Computed values

Crystal & System & Method & Kinetic energy of Mo along the surface normal at t = 13.73 fs [eV] & Kinetic energy of Mo along the surface normal at t = 26.35 fs [eV] & Kinetic energy of Mo along the surface normal at t = 43.23 fs [eV] & Kinetic energy of Mo along the surface normal at t = 61.49 fs [eV] & Kinetic energy of Mo along the surface normal at t = 77.41 fs [eV] & Kinetic energy of Mo along the surface normal at t = 97.03 fs [eV] \\
\hline
initially bare Mo(100), then modified (added F: 10.1 per nm²) & recoil ejection of Mo from the surface, kick along the outward normal to the Mo atom, which has 9 Mo-Mo and 2 Mo-F bonds to the surface and lies 1.43 Å below the highest atom, 0.79 nm² cell at 0 K, one trajectory after a recoil of 9.609 eV & r2SCAN molecular dynamics & 7.35 & 5.18 & 4.47 & 4.15 & 3.64 & 2.85 \\